DFT results

With ωB97X-D3(BJ), we obtain for the Si2H6···SiH2 reactant complex on the gas-phase insertion pathway to Si3H8 (in the singlet electronic state) a Si–H distance (bond broken in the reaction) of 1.61 angstrom, a Mayer bond order for the silicon–hydrogen bond that undergoes cleavage in the reaction of 0.55, an internuclear distance R(Si–Si) of the bond created by the reaction of 2.54 angstrom, a Si–Si Mayer bond order (bond formed in the reaction) of 0.53, a Si–H distance (bond formed in the reaction) of 1.77 angstrom and a Si–H Mayer BO (bond made in the reaction) of 0.39.